Computed values

Q: What does PBEsol give for the band of the bend of GeH bonded to three Ge (4 modes per cell) at the reacting site after the step GeH4(g) → GeH3* + H* (at two bonded surface atoms (bare Ge and bare Ge)) on (110)-oriented germanium with hydrogen surface termination outside the reaction site (simulation cell of 1.4 nm²) (remark: the product may have lower forms)?
A: The intensity-weighted mean harmonic frequency is 542 1/cm.

Task: estimate the r2SCAN+rVV10 result for a gain peak (mostly the antisymmetric deformation of CH3 bonded to N; the higher in wavenumber of 2 such) in the infrared difference spectrum (after less before, reacting groups only, field normal to the surface, 20 cm-1 line width) of the step N-H* + SiMe3(NMe2) → N-SiMe2(NMe2)* + CH4 on β-Si3N4(0001) with surface densities of 6.0 nm⁻² for NH2 and 6.0 nm⁻² for NH (simulation cell of 1.5 nm²) (remark: such values missed their lab check in r2SCAN+rVV10; the product may have lower forms).
Answer: harmonic vibrational frequency 1508 1/cm

Task: estimate the r2SCAN+rVV10 result for the band of the scissor of SiH2 bonded to Cl and Ge (one mode per cell) at the reacting site after the step SiH2Cl2(g) → SiH2Cl* + Cl* (at neighbouring atoms of two dimers in one row (bare Ge and bare Ge)) on Si(001)-(2×1) surface terminated with hydrogen except at the reaction site (simulation cell of 2.4 nm²) (remark: the product may have lower forms).
Answer: harmonic vibrational frequency 921 1/cm and harmonic wavenumber ν̃ of the deuterated analogue (D instead of H) 666 1/cm

Q: What does r2SCAN+rVV10 give for the band of the bend of CH bonded to two C and Hf (mixed with the C-C stretch of CH bonded to two C and Hf; the highest in wavenumber of 5 such; 2 modes per cell) at the reacting site before the step O-Hf(C5H5)(NMe2)2* → O-HfH(C5H5)(NMe2)* + MeN=CH2 (earlier: HfCp(NMe2)3 binds at O-H and loses NMe2 as HNMe2) on (101)-oriented alpha-cristobalite SiO2 with 4.9 Q3 Si-OH surface sites per nm² (simulation cell of 1.6 nm²) (remark: such values missed their lab check in r2SCAN+rVV10)?
A: The intensity-weighted mean harmonic frequency is 1466 1/cm and the harmonic wavenumber ν̃ of the deuterated analogue (D instead of H) is 1349 1/cm.

Q: What does r2SCAN+rVV10 give for the band of the Ge-H stretch of GeH bonded to Ge and two Si (one mode per cell) at the reacting site before the step Si-H* + MoO2Cl2 → Si-MoO2Cl* + HCl on Si0.5Ge0.5(100)-(2×1), with one H on each dimer atom (1.2 nm² cell) (remark: one random arrangement of the alloy)?
A: The harmonic vibrational frequency is 2062 1/cm, the anharmonicity-corrected wavenumber (Morse model) is 1981 1/cm and the harmonic wavenumber ν̃ of the deuterated analogue (D instead of H) is 1468 1/cm.

Task: estimate the r2SCAN+rVV10 result for a gain peak (mostly the O-H stretch of hydrogen-bonded OH bonded to two Al) in the infrared difference spectrum (after less before, reacting groups only, field normal to the surface, 20 cm-1 line width) of the step O-H* + MoCl5 → O-MoCl4* + HCl on hydroxylated α-Al2O3(0001) surface with 15.3 bridging OH groups per nm² (simulation cell of 1.4 nm²) (remark: such values missed their lab check in r2SCAN+rVV10; the product may have lower forms).
Answer: harmonic vibrational frequency 3639 1/cm

Task: estimate the PBEsol at r2SCAN's lattice result for an interstitial F atom adjacent to an interstitial H atom in monoclinic HfO2 (charge 0, C1 symmetry, local vibrational mode: the 2nd highest of 2, a bend or wag of H across its bond to O).
Answer: harmonic frequency 892 1/cm

Task: estimate the rev-vdW-DF2 result for the band of the antisymmetric Mo-F stretch of F bonded to Mo and Ru (one mode per cell) at the reacting site after the step MoF6 → MoF5* + F* on Ru(0001) (clean) (simulation cell of 1.0 nm²) (remark: such values missed their lab check in r2SCAN+rVV10; the product may have lower forms).
Answer: harmonic vibrational frequency 443 1/cm

Q: What does r2SCAN+rVV10 give for the band of the antisymmetric C-H stretch of CH2 bonded to C and S (mixed with the antisymmetric C-H stretch of CH3 bonded to C; one mode per cell) at the reacting site after the step EtSH → SEt* + H* (EtSH dissociates at a bond to H) on bare Cu(111) (0.9 nm² cell) (remark: such values missed their lab check in r2SCAN+rVV10; the product may have lower forms)?
A: The harmonic vibrational frequency is 3076 1/cm, the anharmonicity-corrected wavenumber (Morse model) is 2945 1/cm and the harmonic wavenumber ν̃ of the deuterated analogue (D instead of H) is 2276 1/cm.

Q: What does PBEsol give for the band of the bend of NH bonded to three Al (the 3rd highest in wavenumber of 3 such; 2 modes per cell) at the reacting site after the step N-H* + HfCl4 → N-HfCl3* + HCl on AlN(10-10) with NH2 and H coadsorbed one per site on all first-layer Al and N atoms respectively (simulation cell of 0.9 nm²) (remark: the product may have lower forms)?
A: The intensity-weighted mean harmonic frequency is 912 1/cm.

Task: estimate the RPBE at r2SCAN's lattice result for an interstitial H atom adjacent to an O interstitial in ordered Hf0.5Zr0.5O2 (Pc) (polar orthorhombic phase, Hf and Zr in alternate (001) planes, charge -3, C1 symmetry, local vibrational mode: the 3rd highest of 4).
Answer: harmonic vibrational frequency (96-site supercell, single k-point) 985 1/cm

Q: What does PBEsol at r2SCAN's lattice give for N replacing O in InGaZnO4 (P2/m) (Ga and Zn ordered in rows, charge +4, C1 symmetry, local vibrational mode: the highest of 3 found about its light atoms) (remark: its lab check passed, but had no case like this; further local modes may be missing)?
A: The harmonic frequency is 1093 1/cm.

Q: What does r2SCAN give for P on Si's site next to interstitial C in 4H-SiC (P63mc) (4H polytype, charge 0, Cs symmetry, local vibrational mode: the 2nd highest of 4, shared by the defect's C and P) (remark: may lie within the host's longitudinal optical band)?
A: The harmonic frequency is 1000 1/cm, the vibrational frequency in the harmonic approximation with the defect's C labelled as ¹³C rather than ¹²C is 984 1/cm and the ω_harm (¹²C → ¹³C at one C 1.40 Å from defect C) is 988 1/cm.

Task: estimate the r2SCAN result for Ca replacing Ga adjacent to an interstitial H atom in GaN (charge 0, Cs symmetry, local vibrational mode: the 2nd highest of 4, a bend or wag of H across its bond to N).
Answer: harmonic frequency 1078 1/cm and harmonic wavenumber with deuterium substituted for the hydrogen atom of the defect 782 1/cm

Task: estimate the RPBE at r2SCAN's lattice result for an interstitial H atom adjacent to an O interstitial in bixbyite In2O3 (Ia-3) (charge -1, C3 symmetry, local vibrational mode: the highest of 5, mainly a stretch of O-H).
Answer: harmonic frequency 3617 1/cm

Task: estimate the ωB97X-D3(BJ) result for gaseous IrH2⁺ (triplet, cation of: iridium dihydride).
Answer: vibrational wavenumber in the harmonic approximation (mode 1 out of 3, lowest first) 645 1/cm, vibrational wavenumber in the harmonic approximation (mode 2 out of 3, lowest first) 2395 1/cm and vibrational wavenumber in the harmonic approximation (mode 3 out of 3, lowest first) 2415 1/cm